Calculated properties

Q: What does r²SCAN+rVV10 shifted to the HSE06 gap give for K7O2Cl3 (I4/mmm, #139)?
A: The long-wavelength index of refraction is 1.57, the clamped-ion dielectric permittivity ε(∞) is 2.47, the refractive index at a wavelength of 589 nm is 1.62, the double refraction at long wavelengths is 0.016, the 589 nm birefringence is 0.010 and the photon energy at which the direct absorption coefficient reaches 1 μm⁻¹ is 2.36 eV.